DFT results

trigonal MoReP2 [#164] by SevenNet-l3i5 (machine-learned potential) => atomic volume 14.4 Å³/atom
Si2CGe [P3m1], +0.5% biaxial strain in the (0001) plane by PET-OMat-S (machine-learned potential) => E_strained − E_unstrained 0.348 meV/atom, mean in-plane stress (negative in compression) 0.730 GPa